First-principles data

Q: What does transition-state theory on rev-vdW-DF2//r2SCAN+rVV10 give for the reaction O-H* + Hf(NMe2)4 → O-Hf(NMe2)3* + HNMe2 (Hf(NMe2)4 = tetrakis(dimethylamido)hafnium) at a full inhibitor layer of butyltrihydroxysilane (bound by Si(nBu)(OH)3 + OH* → SiC4H11O3* + H2O; 4.2 per nm²), less one molecule per cell, on amorphous HfO2 with 6.7 OH per nm² (1.19 nm² cell, gas at 10 Pa) (remark: not checked against measurements; one patch of a glass that a learned potential made; the inhibitors move aside, over an unknown barrier; the reference layer relaxed to a lower form; with estimated vibrations)?
A: The base-10 logarithm of the per-site net rate in s⁻¹ at 150 °C, assuming no competing reactions is -34.5, the base-10 logarithm of the per-site net rate in s⁻¹ at 250 °C, assuming no competing reactions is -29.0 and the base-10 logarithm of the per-site net rate in s⁻¹ at 350 °C, assuming no competing reactions is -25.2.